DFT results

| Compound | Space group | System | Method | Remark | Result |
|---|---|---|---|---|---|
| AuPtLaSi2(100) surface | P4/nmm | 6.5 Å thick film | r²SCAN | - | work function 4.03 eV |
| In2Bi2AgAu3 | Pmmm | - | GGA-PBEsol | doubtful: the cell and its end members may not have kept one structure | mixing enthalpy with respect to Pmmm Au3Ag3In2 and Pmmm Au3Bi3In2 46.53 meV/atom |